{"formula": "IrF3(10-14) [R-3c]/SrTe(100) [Fm-3m] junction, coincidence cell 2", "xc": "r2SCAN+rVV10", "interfacial work of separation [J m⁻²]": 2.13, "minimum interfacial distance [Å]": 2.22, "interface dipole barrier [eV]": 3.20}
{"formula": "ZrCuSiAs", "sg": "P4/nmm", "case": "(103) surface", "xc": "r2SCAN", "surface energy σ [J m⁻²]": 1.49}
{"formula": "SrY2O4(001) [Pnma]/ScAlN2(010) [Pmc21] [wurtzite (10-10)]", "xc": "r2SCAN+rVV10 with HSE06 band edges", "valence band offset Ev(SrY2O4) − Ev(ScAlN2) [eV]": -2.38, "conduction band offset Ec(SrY2O4) − Ec(ScAlN2) [eV]": -1.29}
{"formula": "Ba3P2O8(0001) [R-3m]/AlInN2(010) [Pmc21] [wurtzite (10-10)] junction", "xc": "r2SCAN+rVV10", "interfacial work of separation [J m⁻²]": 0.683, "minimum interfacial distance [Å]": 2.35, "interface dipole barrier [eV]": -2.20}
{"formula": "Hg0.3125Zn0.4375Cd0.25S/GaAs interface, (110) orientation, at the in-plane lattice constant of GaAs", "xc": "HSE06 with spin–orbit coupling", "valence band offset Ev(Hg0.3125Zn0.4375Cd0.25S) − Ev(GaAs) [eV]": -1.17, "calculated bandgap of Hg0.3125Zn0.4375Cd0.25S [eV]": 1.83, "calculated bandgap of GaAs [eV]": 1.30}
{"formula": "Mg(10-10) [P63/mmc] on 4H SiC(10-10), coincidence cell 3", "xc": "r2SCAN+rVV10 with HSE06 band edges", "remark": "this method failed a lab check: a barrier's change between two metals on one substrate", "n-SBH [eV]": 1.43, "p-SBH [eV]": 1.71}
{"formula": "PtCoO2(01-12) [R-3m] on Ba3P4(110) [Fdd2]", "xc": "r2SCAN+rVV10 with HSE06 band edges", "remark": "this method failed a lab check: a barrier's change between two metals on one substrate", "n-SBH [eV]": 0.724, "p-SBH [eV]": 0.346}
{"formula": "C(110) [Fd-3m]/CdCN2(01-12) [R-3m], coincidence cell 2", "xc": "r2SCAN+rVV10 with HSE06 band edges", "valence band offset Ev(C) − Ev(CdCN2) [eV]": 0.751, "conduction band offset Ec(C) − Ec(CdCN2) [eV]": 2.46}
{"formula": "Fm-3m TaC(100) on I-42d MgSiAs2(110)", "xc": "r2SCAN+rVV10", "remark": "this method failed a lab check: work of separation", "interfacial work of separation [J m⁻²]": 1.01}
{"formula": "Ni(111) on a B-type pentoxide-type Nb2O5(100) substrate", "xc": "r2SCAN+rVV10 with HSE06 band edges", "n-SBH [eV]": 0.477}
{"formula": "W5Si3(110) [I4/mcm] on BAs(110) [F-43m]", "xc": "r2SCAN+rVV10 with HSE06 band edges", "remark": "this method failed a lab check: a barrier's change between two metals on one substrate", "n-SBH [eV]": 0.860, "p-SBH [eV]": 0.895}
{"formula": "MgAl2C2(10-11) [P-3m1]/BaHI(001) [P4/nmm] junction", "xc": "r2SCAN+rVV10", "interfacial work of separation [J m⁻²]": 0.276, "minimum interfacial distance [Å]": 2.99, "interface dipole barrier [eV]": 0.0753}
{"formula": "AlN(11-20) [P63mc]/CdP2(100) [Pna21] junction", "xc": "r2SCAN+rVV10", "interfacial work of separation [J m⁻²]": 0.961, "minimum interfacial distance [Å]": 2.35, "interface dipole barrier [eV]": 0.223}
{"formula": "Fd-3m Gd2Sn2O7(110) on Fd-3m Si(110)", "xc": "r2SCAN+rVV10 with HSE06 band edges", "remark": "4f levels left out", "valence band offset Ev(Gd2Sn2O7) − Ev(Si) [eV]": -2.35, "conduction band offset Ec(Gd2Sn2O7) − Ec(Si) [eV]": 1.09}
{"formula": "MgI2 on WSSe", "xc": "r2SCAN+rVV10 with HSE06 band edges", "remark": "this method failed a lab check: barrier for holes", "valence band offset Ev(WSSe) − Ev(MgI2) [eV]": 1.55}
{"formula": "Au(111) [Fm-3m]/Bi2O2Te(103) [I4/mmm] junction", "xc": "r2SCAN+rVV10", "remark": "this method failed a lab check: work of separation", "interfacial work of separation [J m⁻²]": 1.14}